Calculations on a Si–vacancy defect pair (Si_{Hf}–Vac_{O}) in ordered Hf0.5Zr0.5O2 (Pc, monoclinic) (polar orthorhombic phase, Hf and Zr in alternate (001) planes, charge +2, on the O site with 2 Hf at 2.04 to 2.14 Å and 1 Zr at 2.17 Å, atom: Hf with 6 O at 2.05 to 2.17 Å, 2.3 Å from the defect) with HSE06 ΔSCF on r2SCAN geometries (remark: such values missed their lab check, which had only other elements; the frozen core may make Hf's shifts 10 to 20% too large) yield a Hf 4f core-level shift relative to the perfect crystal of 0.51 eV.
Calculations on a Hf atom (bonded to 5 O at 1.88 to 2.15 Å; bonded to the added O; 3.4 Å into the amorphous HfO2 from the electrode's outer plane) at interstitial O (4.3 Å into the amorphous HfO2 from the electrode's outer plane) in a stack of TiN(001)/amorphous HfO2/TiN(001) with an excess of 5.2 O atoms nm⁻² with r2SCAN ΔSCF (remark: atoms' shifts narrowly missed their lab check; one small model of the interface; the stack has a lower, rebuilt form; includes a wider rearrangement of the stack; atoms move off their sites; the shift's zero is unsure by a few tenths of an eV; the frozen core made Hf's shifts 21% too large in test molecules) yield a shift in the hafnium 4f core-electron binding energy from its mean between 3 and 5.5 Å from the metal in defect-free amorphous HfO2 of -0.63 eV.
With PBEsol ΔSCF on r2SCAN geometries, we obtain for interstitial Rh in monoclinic HfO2 (P21/c) (charge -1, atom: Hf with 7 O at 2.10 to 2.30 Å and 1 Rh at 2.71 Å, 2.7 Å from the defect) (remark: such values missed their lab check, which had only other elements; the frozen core may make Hf's shifts 10 to 20% too large) a Hf 4f core-level shift relative to the perfect crystal of -0.70 eV.
Calculations on a Hf atom (bonded to 7 O at 2.04 to 2.29 Å; 6.4 Å into the orthorhombic Hf0.5Zr0.5O2 from the interface) in a stack of o-Hf0.5Zr0.5O2(100) on a-Al2O3 with PBEsol ΔSCF on HSE06 geometries (remark: atoms' shifts narrowly missed their lab check; one small model of the interface; the alloy is an ordered stand-in; the frozen core made Hf's shifts 21% too large in test molecules) yield a Hf 4f CLS (ref. mean BE inside o-Hf0.5Zr0.5O2) of 0.01 eV, an initial-state part of the Hf 4f shift (relative to the mean line inside the orthorhombic Hf0.5Zr0.5O2) of 0.01 eV and a final-state (screening) part of the Hf 4f shift (relative to the mean line inside the orthorhombic Hf0.5Zr0.5O2) of 0.00 eV.